Simulation summary

At the PBEsol level, the (11-20) surface of WC-type MoN (space group P-6m2) (7.1 Å film) shows an E_surf of 2.31 J/m². At the CHGNet 0.3.0 (machine-learned potential) level, the (11-20) surface of CoAl (space group R-3m) (8.1 Å film) shows an E_surf of 1.67 J/m². According to PET-OMat-S (machine-learned potential), Ag2Ni3Sn2 (space group C2/m) (remark: without LO-TO splitting) has a highest optical phonon frequency at Γ of 231 cm-1. At the r2SCAN level, the (100) surface of N3Ti2Zr (space group C2/m) (19.6 Å thick film) shows a work function of 2.35 eV. According to PBE, Ta substituting for W in W2MoN3 (space group P-6m2) (1 in 8) has a D(E) averaged from about 0.4 eV below to about 0.4 eV above EF of 0.424 states/eV per atom. At the PBEsol level, the (100) surface of LuRu2Si2 (space group I4/mmm) (6.2 Å film) shows a work function of 4.24 eV. At the PBEsol level, a neutral Ni-on-Pd antisite in FePdNi2 (space group P4/mmm) (32-atom cell, from the pure elements) shows a ΔEf of 0.02 eV. According to LDA, the (10-10) surface of YTaC2 (space group R-3m) (4.7 Å film) has an E_surf of 3.73 J/m². According to optB88-vdW, Si_C^{0} in CSi7 (space group P-43m) (32-atom supercell) has a D(E) averaged from about 0.4 eV below to about 0.4 eV above EF of 0.029 states/eV per atom. According to PBEsol, Zn_Ca^{0} (site 1 of 3) in CaO2Zn (space group P3m1) (36-atom supercell, elemental reference states) has a ΔEf of 2.58 eV. According to PBEsol+D3, the (11-20) surface of AlAsInP (space group R3m) (8.2 Å thick film) has an electron affinity (EA) of 3.90 eV. At the LDA level, S_i^{0} in sodium bismuth sulfide (NaBiS2) (space group R-3m) (28-atom supercell, elemental reference states) (remark: doubtful: it includes the strain energy of another functional's geometry) shows a ΔEf of 0.97 eV. According to PBE+D3(BJ), the (11-20) surface of AsGa3PSb (space group P3m1) (4.1 Å thick film) (remark: doubtful: it includes the strain energy of another functional's geometry) has an E_surf of 0.65 J/m². At the PET-OMat-S (machine-learned potential) level, a neutral N vacancy (site 1 of 8) in GaAl7N8 (space group Pm) (32-atom cell, from the pure elements) shows a ΔEf of 4.65 eV. According to LDA, the (001) surface of CuAuSn (space group I4/mmm) (6.5 Å film) has a D(E) averaged from about 0.2 eV below to about 0.2 eV above EF of 0.329 states/eV per atom. At the PBEsol level, a neutral Ba interstitial in BaTiSi3O9 (space group P-6c2) (28-atom cell) (remark: doubtful) shows a total magnetization of the cell of 2 Bohr magnetons and a largest on-site spin moment of 0.786 Bohr magnetons.